First-principles data

1. GePbCSn (space group P3m1): LAK density of electronic states g(E) within roughly 0.2 eV on either side of the Fermi level 0.535 states/eV per atom, average electron speed at the Fermi level 6.235 10⁵ m/s